DFT results

| Formula | Symmetry | Method | Result |
|---|---|---|---|
| C12H23PSe | P-1 | r2SCAN+rVV10 shifted to the HSE06 gap | refractive index at 589 nm (at 28° from c) 1.72; refractive index at 589 nm (at 24° from b) 1.74; refractive index at 589 nm (at 27° from a) 1.83 |
| SrCaCuSe3 | Cmcm | r2SCAN+rVV10 | absorption of a small sphere in water (400 to 700 nm) 3.2 μm²/μm³; absorption of a small sphere in water (700 to 1350 nm) 19 μm²/μm³ |
| MgRuO4 | Pnc2 | DFT-r2SCAN | electrons per atom (filled shells, Ru 4d) 5.4; band centre from the Fermi level (filled shells, Ru 4d) -4.86 eV; electrons per atom (filled shells, O 2p) 4.9; band centre from the Fermi level (filled shells, O 2p) -3.42 eV |
| Mg2Zr3TiC2 | P3m1 | DFT-r2SCAN | calculated band gap 0.00 eV |
| YBi2O4Cl | P4/mmm | DFT-r2SCAN | electron mass (in the ab plane) 0.25 m_e; electron mass (along c) 0.46 m_e |
| C28H18N6 | P-1 | r2SCAN+rVV10 | electrons per atom (filled shells, C 2p) 2.7; band centre from the valence band top (filled shells, C 2p) -5.56 eV; electrons per atom (filled shells, H 1s) 0.6; band centre from the valence band top (filled shells, H 1s) -6.24 eV; electrons per atom (filled shells, N 2p) 3.6; band centre from the valence band top (filled shells, N 2p) -4.87 eV |
| K3NpSn2Se6 | C2/m | r2SCAN+rVV10 | states at Fermi level with spin-orbit coupling 0.31 per eV per atom |
| CrHfSe4 | P2/m | r2SCAN+rVV10 | formation energy -1.06 eV per atom |
| ScRh6Si4 | P-6m2 | DFT-r2SCAN | resistivity times mean free path along worst axis 24.0 ×10⁻¹⁶ Ω m² |
| Hf2Pd3Cu | P4mm | DFT-r2SCAN | unscreened plasma energy of free electrons 4.17 eV; least unscreened plasma energy over polarisations 3.45 eV; lowest plasmon 11.35 eV; sunlight absorbed by an opaque piece 51 %; daylight through a 10 nm film 40 %; width of hyperbolic range 0.00 eV |
| K2Y4Cu4Se9 | C2/m | DFT-r2SCAN | gap slope with pressure -44.2 meV/GPa; calculated gap slope with log volume 2.20 eV; calculated least direct gap slope with log volume 1.67 eV; hydrostatic bulk modulus 49.8 GPa |
| (HBr)2(Se2Br2) | P1 | r2SCAN+rVV10 | mean Bader charge (H) 0.20 e; mean Bader charge (Se) 0.23 e; mean Bader charge (Br) -0.21 e |